Compound	Symmetry	Case	Method	Remark	Total magnetic moment per cell [μB]	Maximum local spin moment [μB]
orthorhombic Mo3 Se4 Te4 W1	#25	In substitutional on Mo (site 3 of 3), 1 out of 6	LDA	doubtful	0.001	0.000